First-principles data

strontium gold arsenide SrAuAs (space group P-6m2)
functional: SCAN
electronic density of states near the Fermi level (within about 0.4 eV): 0.203 states/eV per atom

La-Pt-Zn compound La2Pt6Zn, slab cut parallel to the (0001) plane, thickness t ≈ 12 Å (ordered-cell indices), Pd substitution at the outermost Pt sites
functional: mBEEF
electronic density of states near the Fermi level (within about 0.2 eV): 0.204 states/eV per atom

yttrium zinc silicide Y3Zn2Si4 (space group C2/m)
functional: PET-OMat-S (machine-learned potential)
ΔE_f: -0.67 eV atom⁻¹

ZrTiV3Ir (space group R3m)
functional: GGA-PBEsol
average volume per atom: 15.3 Å³/atom

AgCuAlInTe4 (space group I-4)
functional: rSCAN
remark: doubtful: it includes the strain energy of another functional's geometry
ΔE_f: -0.39 eV atom⁻¹

Zr2TiO6 (space group P42/mnm), (100) surface, 7.1 Å film
functional: HISS+SOC
calculated bandgap: 5.26 eV

indium gold antimonide InAu2Sb (space group Pmmn), (100) surface, 8.8 Å slab
functional: LDA
electronic density of states near the Fermi level (within about 0.2 eV): 0.332 states/eV per atom

Ca-Ag compound Ca2Ag (space group I4/mcm), (100) surface, 14.8 Å slab
functional: HSEsol+SOC
E_vac − E_F: 2.61 eV

Ni-Cu compound NiCu (space group C2/m), (001) surface, 4.2 Å slab
functional: r²SCAN
remark: doubtful
spin polarization P close to the Fermi level: -65.54 %

thallium monobromide (TlBr) (space group P63/mmc), (10-10) surface, 11.6 Å slab
functional: HSE
mean nearest-neighbour (NN) spacing: 3.301 Å
film thickness t from the outermost nuclear positions: 10.20 Å
shortest interatomic contact: 3.248 Å

YZrB4 (space group P6/mmm), (11-20) surface, 6.4 Å film
functional: HSE
electronic density of states near the Fermi level (within about 0.2 eV): 0.385 states/eV per atom

Ba-Ni-Cu compound BaNiCu2 (space group R3m), (11-20) surface, 4.2 Å slab
functional: MS0
remark: doubtful: it includes the strain energy of another functional's geometry
specific surface energy: 0.94 J m-2